Calculated properties

strontium copper palladium phosphide Sr₂CuPd₃P₄ [P4̄m2], +1.5% equibiaxial strain in (001) / LDA (remark: doubtful) / DOS within ~0.2 eV of EF: 0.389 states/eV per atom
CaBePH [P3m1] / PBEsol / second-order elastic constant C13: 30.52 GPa / second-order elastic constant C33: 105.5 GPa / second-order elastic constant C44: 62.70 GPa / Poisson's ratio (Hill): 0.174 / isotropic aggregate VP: 7.832 km s⁻¹ / shear sound speed (polycrystalline): 4.922 km s⁻¹
lead ruthenium bismuth oxide Pb₂RuBiO₆ [Fm3̄m], at the lattice parameters of Ba₂RuBiO₆ / PBEsol / DOS within ~0.2 eV of EF: 0.217 states/eV per atom / near-EF spin polarization: 49.48 % / maximum local spin moment: 1.882 Bohr magnetons
silver gallium oxide AgGaO₂ [Pna2₁], under +5.4% shear between [001] and [010] / HSE06 / avg. NN distance rNN: 1.968 angstrom / d_min(O–first shell): 1.833 angstrom / longest O bond length in the first coordination shell: 1.852 angstrom
Mo₃Ag intermetallic [Pm3̄n] / HSE06 / calculated bandgap energy: 0.00 eV
SrHfO3 [Cmcm], -2% uniaxial strain along [100] / PET-OMAD-S (machine-learned potential) / elastic strain energy: 2.042 meV per atom / uniaxial tensile stress (negative in compression): -1.611 GPa
CO2 [Cmce], at 1 GPa / optB86b-vdW / frequency of the lowest Γ-point optical mode (negative values denote imaginary frequencies): 77.54 cm-1
SrCa₃Zn₂N₂As₂ [Pm] / PBEsol / enthalpy of formation: -0.91 eV atom⁻¹
alpha-Zn3P2 [P42/nmc], at 10 GPa / PBEsol (remark: doubtful: the gap is so narrow that the bands may be inverted) / harmonic average of the effective mass of holes over crystal directions: 0.236 m_e
Na₈Mo₂N₄SO₃ [P1], under 7.5 GPa pressure / vdW-DF-C09 / calculated smallest valence-to-conduction band gap at the same k-point: 2.525 eV
TaTi3P2 [I4mm] / r2SCAN / calculated bandgap energy: 0.00 eV
α-Y₂Si₂O₇ / PBEsol / static relative permittivity: 13.7
Ag2Au6GeSb [C2], on the lattice of Ag2Au6InSb / PBEsol / DOS within ~0.2 eV of EF: 0.258 states/eV per atom
Gd₄BiSbC₄ [P4/mmm] / PBEsol / density: 8.445 g/cm3 / avg. NN distance rNN: 2.569 angstrom / unit cell dimension a: 3.578 angstrom / c: 15.47 angstrom / average distance from the C site to its 4 nearest neighbors: 2.351 angstrom
Lu₂SSe₂ [Immm] / TASK / harmonic average of the effective mass of holes over crystal directions: 0.436 m_e
scandium niobium boride Sc₂NbB₆ [P6/mmm] / HSE06 (remark: doubtful: it includes the strain energy of another functional's geometry) / enthalpy of formation: -0.98 eV atom⁻¹
1T-SiTe2 [P-3m1], -1.2% uniaxial strain along [1-100] / HSE06+D3(BJ) / calculated bandgap energy: 0.00 eV
FeCo3Ni4 [Immm] / vdW-DF2 / DOS within ~0.2 eV of EF: 1.076 states/eV per atom / near-EF spin polarization: -71.83 % / maximum local spin moment: 2.680 Bohr magnetons
beryllium mercury tin selenide BeHgSnSe₄ [I4̄] / HSE06 / calculated smallest valence-to-conduction band gap at the same k-point: 1.552 eV / harmonic average of the effective mass of holes over crystal directions: 0.296 m_e
Mg3Cd4Se7 [R3m] / HSE12 / average electron effective mass: 0.17 m_e
Mg3TiRh4 [P4/mmm], +2.4% uniaxial strain along [001] / PBEsol / DOS within ~0.2 eV of EF: 0.387 states/eV per atom / uniaxial tensile stress (negative in compression): 3.257 GPa
ZrSnS₂Se₂, nanosheet, biaxially strained in plane by +1% / r2SCAN (remark: doubtful) / electron affinity (EA): 6.27 eV
copper cadmium sulfide Cu₂CdS₄ [I4₁/a] / r2SCAN / enthalpy of formation: -0.22 eV atom⁻¹
zirconium tungsten titanium carbide Zr₂W₃TiC₆ [P4mm] / SG4 / mean atomic volume: 10.9 A^3/atom
Ru₄CoIr₇ intermetallic [C2], -2.4% uniaxial strain parallel to [010] / PBEsol / mean atomic volume: 13.3 A^3/atom
RuIrCu₃Al₅ intermetallic [Cm] / BEEF-vdW / DOS within ~0.2 eV of EF: 0.323 states/eV per atom
NiIr5 [Cmmm] / r2SCAN / mean atomic volume: 13.8 A^3/atom
La₂Pt intermetallic [R3̄m] / HSE06 (remark: doubtful: it includes the strain energy of another functional's geometry) / enthalpy of formation: -0.84 eV atom⁻¹
C16H28N2O2Hg [C2] / rVV10 / enthalpy of formation: -0.21 eV atom⁻¹
Sc4ZrFe5 [P4/mmm] / PBEsol / net magnetization: 0.22 μ_B/atom
zinc indium tin oxide ZnIn₂SnO₆ [R3] / PBEsol / harmonic average of the effective mass of holes over crystal directions: 1.982 m_e / median energy of optical transitions: 7.466 eV
Ge₆Se₅ [C2/m] / HSE06 / DOS within ~0.4 eV of EF: 0.283 states/eV per atom